Simulation summary

When MnVRh2 in P4/mmm (1 + 1 superlattice) is calculated with LDA (remark: not the ground state), the density of states within about 0.4 eV of the Fermi level is 1.328 states/eV per atom, the spin polarisation near the Fermi level is 6.44 % and the largest spin moment on one atom is 2.646 μB.
We ran LDA on Pt6AgAu in P4/mmm (1 + 1 superlattice) and found that its density of states within about 0.4 eV of the Fermi level is 1.009 states/eV per atom.
We ran mTASK on Ru2CuAl2 in I4mm and found that its density of states within about 0.4 eV of the Fermi level is 0.772 states/eV per atom.
We ran PBEsol on In2SeS in P4/nmm ((2,2) superlattice) and found that its density of states within about 0.4 eV of the Fermi level is 0.440 states/eV per atom, its shear modulus (Hill average) is 19.50 GPa, its Young's modulus (Hill average) is 52.94 GPa, its Poisson's ratio (Hill average) is 0.357, its longitudinal speed of sound in a polycrystal is 3.793 km/s and its transverse speed of sound in a polycrystal is 1.788 km/s.